Calculated properties

r2SCAN meta-GGA run on VBe4C3 (R-3m, rhombohedral) (remark: the magnetic order is undecided) finished: magnetic moment = 0.00 μB per atom
r²SCAN+rVV10 run on RbBr2 (C2/m, monoclinic) finished: density = 3.88 g/cm³, energy above competing phases = 48 meV/atom, cohesive energy = 2.59 eV/atom
r²SCAN+rVV10, from the Fermi surface run on KMo3Se9 (P1) finished: mean plasma frequency = 1.81 eV
r2SCAN meta-GGA run on Hf4B2N3 (P-3m1, trigonal) finished: least plasma energy over polarisations = 5.81 eV, ratio of the second-greatest to the greatest of the three principal plasma energies = 1
G0W0 with spin-orbit coupling run on NaGeNbO5 (Cc) finished: calculated band gap = 5.46 eV
DFT (PBEsol) run on PtAu (P63/mmc) finished: phonon-limited resistivity at 300 K along the best direction = 5.71 μΩ cm, ratio of the highest to the lowest resistivity by direction = 1.02, phonon-limited resistivity at 77 K by Ziman's formula = 1.13 μΩ cm, rise of the phonon-limited resistivity with temperature at 300 K = 0.35 % per K, Drude lifetime of the electrons at 300 K = 19.2 fs, plasma energy in PBEsol = 6.67 eV
r2SCAN meta-GGA run on ordered ZrGa0.5Al2.5 (Immm, orthorhombic) finished: magnetic moment = 0.00 μB per atom
r²SCAN+rVV10 run on TlHgBr3 (P4/mmm, tetragonal) finished: lowest optical vibration at Γ = 10 cm⁻¹, highest vibration at Γ, with the longitudinal shift = 211 cm⁻¹, mean frequency of the polar vibrations = 12 cm⁻¹